First-principles data

Task: estimate the r²SCAN+rVV10 result for the reaction Ta(NtBu)(NMe2)3 → C10H26N4Ta* + H* (by C-H scission; Ta(NtBu)(NMe2)3 = (tert-butylimido)tris(dimethylamido)tantalum) at a full inhibitor layer of butanethiol (bound by BuSH → C4H9S* + ½ H2; 5.7 per nm²), less one molecule per cell, on Ru (0001), bare (A = 1.57 nm² per cell) (remark: an unconfirmed saddle).
Answer: Bader charge on the reacting Ru atom in the transition state 0.08 e, Bader charge on the reacting C atom in the transition state -0.16 e and Bader charge on the reacting H atom in the transition state -0.07 e